ωB97M-V//r²SCAN+rVV10 run on amorphous WO₃ with 4.1 OH/nm² (model of the native oxide on W), reaction O-[C3H9Si]* + HfCl4 → O-HfCl3* + [C3H9Si]Cl at a full inhibitor layer of (dimethylamino)trimethylsilane (bound by SiMe3(NMe2) + H* → SiC3H9* + C2H7N; 2.7 per nm²), less one molecule per cell,, 1.46 nm² periodic slab model (remark: not checked against measurements; one patch of a glass that a learned potential made) finished: transition-state energy relative to the separated reactants = 0.84 eV, activation barrier from the adsorbed state = 2.12 eV, energy of the adsorbed products relative to the separated reactants = -0.88 eV, overall reaction energy, separated reactants to separated products = -0.20 eV